Simulation summary

r2SCAN ΔSCF on r2SCAN+rVV10 geometries gives a surface O atom (bonded to 3 Zn, and to In of the adsorbate; level with the adsorbate-free surface's top heavy atom; one of 2 alike) beside the adsorbed product of the step O-H* + O-InMe2* → (O)2InMe* + CH4 (earlier: InMe3 binds at O-H and loses Me as CH4) on hydroxylated (0001) surface of wurtzite ZnO with 5.6 bridging OH groups per nm² (surface coverage 0.92 nm⁻²) (remark: its lab check passed, but had no case like this; the slab has an unscreened polarization field; the product may have lower forms) a final-state (screening) part of the O 1s shift (relative to the substrate's own line) of -0.14 eV.

hybrid DFT (HSE06) gives the Ga_Al–N_O complex in α-Al2O3 (charge +2, spin 1/2, about C1 symmetry, nucleus: O with 4 Al at 1.84 to 2.01 Å, 2.41 Å from the atom with the most spin) a principal ¹⁷O hyperfine value (smallest in size) of -0.71 MHz, a principal ¹⁷O hyperfine value (middle in size) of -0.78 MHz, a principal ¹⁷O hyperfine value (largest in size) of -41.8 MHz and a core-polarization part of the isotropic ¹⁷O hyperfine coupling of 11.0 MHz.

HSE06 on r2SCAN geometries gives an O atom (bonded to 2 In and 1 Zn; 3.37 Å from the defect) at an O vacancy holding one H (charge -1; as H on metal; the missing O was bonded to 2 In and 1 Ga; nearest metals In at 2.0 Å, In at 2.1 Å, Ga at 2.1 Å, Zn at 2.7 Å and Zn at 3.2 Å) in amorphous phase of In-Ga-Zn-O with 2:1:1 cation stoichiometry (remark: such values missed their lab check; a learned potential made the glass; it may ionize in a larger cell; metals trap two of the electrons, and in HSE06 such forms are almost never as stable as charge +1) a quadrupole coupling C_Q of ¹⁷O of -5.22 MHz.

PBEsol + non-self-consistent spin-orbit coupling on rescaled r2SCAN geometries gives a free-standing 0.64 nm thick (100) film of W2N (I41/amd) (3 atomic layers, 300 K, current along [010]) (remark: not checked against measurements) a ballistic conductance per width (Fermi level shifted by -0.2 eV) of 4.11 G₀/nm, a ballistic conductance per width (Fermi level shifted by -0.1 eV) of 5.20 G₀/nm, a ballistic conductance per width (Fermi level shifted by +0.1 eV) of 3.90 G₀/nm and a ballistic conductance per width (Fermi level shifted by +0.2 eV) of 4.61 G₀/nm.

r2SCAN + transition-state theory gives interstitial H in amorphous In-Ga-Zn oxide (In:Ga:Zn = 1:1:4) (remark: a learned potential made the glass; the activation energy is too high, to judge by measurements) a standard deviation over samples of the activation energy of the defect's diffusivity (charge +1, 100 to 400 °C) of 0.12 eV.

HSE06-D3(BJ) on r2SCAN+rVV10 geometries predicts that HfSSe (Se-Hf-S from the top) on HfSe2 in the AbC CbA stacking (stacking listed bottom to top, anions in uppercase, layers strained to a common in-plane lattice constant) (remark: not checked against measurements) has an electrostatic potential step (vacuum above minus below) of -52.6 mV.

HSE06 on r2SCAN geometries gives a Zn atom (bonded to 4 O at 1.93 to 2.04 Å) in amorphous Ga-Zn oxide (Ga:Zn = 2:1) (defect-free, quenched sample 8) (remark: such values missed their lab check; a learned potential made the glass) a quadrupole coupling C_Q of ⁶⁷Zn of -20.5 MHz.

RPBE gives the Bi_Ge–H_i complex in Ge-I (at the measured lattice, charge 0, C3v symmetry, local vibrational mode: the 2nd highest of 2, a bend or wag of H across its bond to Ge, 2-fold degenerate) (remark: the cell may be too small) a harmonic wavenumber (64-site cell, one k-point) of 712 cm-1.

HISS predicts that the C_i defect in 3C-CSi (μ_tot(q = +2) = 0 μB, μ_tot(q = +1) = 1 μB) (remark: the carrier changes its orbital on the way; from an extrapolated curve; such barriers missed their lab check, and real ones can be far lower) has a classical capture barrier from the configuration-coordinate curves (electron capture at charge +2) of 0.28 eV.

PBEsol on HSE06 geometries predicts that the Ti_Hf defect in HfO4Si (I41/amd, #141) (charge -1, spin 1/2, about D2d symmetry, nucleus: Ti with 8 O at 2.12 to 2.27 Å, part of the defect and with the most spin) (remark: transition-metal guests' couplings missed their lab check; much of the isotropic part may be the PAW potential's error; the orbital term is left out, and may be large) has an isotropic ⁴⁷Ti hyperfine coupling a of 38.4 MHz.

rev-vdW-DF2//r2SCAN+rVV10 gives the reaction Cu(py)* + Cl* → Cu vacancy + CuCl(py)(g) (py = pyridine) at a top Cu atom (originally bonded to 3 Cl) on CuCl(110) facet (in-plane supercell area: 1.60 nm2) (remark: not checked against measurements; the whole slab distorted, so it may not be the real surface) a desorption energy of the etch product of 1.48 eV.

PBEsol on HSE06 geometries predicts that the C_N–C_N complex in sinoite (N2OSi2) (charge 0, spin 1, about C1 symmetry, nucleus: O with 2 Si at 1.62 Å, 2.77 Å from the atom with the most spin) has an isotropic ¹⁷O hyperfine coupling a of -12.2 MHz, an axial ¹⁷O hyperfine coupling b (A∥ = a + 2b) of 1.36 MHz, a quadrupole coupling eQVzz/h of ¹⁷O of -4.74 MHz and a net spin on the atom (in its Voronoi cell) of 0.035 electrons.

RPBE//rev-vdW-DF2 gives CH2OH on Ru(10-15) at an initial Cp coverage of 1.8 nm⁻² (periodic surface cell of 1.69 square nanometres) (remark: the same calculation in rev-vdW-DF2 missed its lab check on clean surfaces; the clean surface's cell may differ in width) a change in adsorption energy from the clean surface (positive if weaker) of 0.33 eV.

r2SCAN+rVV10 gives a t-HfO2 (112) slab in vacuum (P42/nmc, 8 cation layers) (orientation given for a 3.6 × 3.6 × 5.2 Å bulk cell, each surface carrying 1 adsorbed HF per 36 Å²) (remark: not checked against measurements; the bare film is only metastable; it may have no barrier to the lower form; only metastable) an energy change from the bare film (per HF taken up, negative if favorable) of -3.202 eV.

RPBE//rev-vdW-DF2 predicts that surface decomposition of Al(C2H5)Cl2* to Al(C2H5)Cl* + Cl* on the Al termination of Ni2Al3(10-11) (remark: this method puts whole depositions too far uphill) has a reaction energy (each species adsorbed separately) of 0.10 eV.

RPBE//rev-vdW-DF2 gives Al(CH3)2Cl adsorbed on Al/Ni-terminated NiAl(110) precovered with 7.5 Cl per nm² (0.94 nm² cell) (remark: the same calculation in rev-vdW-DF2 missed its lab check on clean surfaces; the layer rearranges into a higher form than its reference, and a lower one may exist; an adsorbed state may be short-lived) an adsorption energy (negative if bound) of 1.31 eV and a change in adsorption energy from the clean surface (positive if weaker) of 1.57 eV.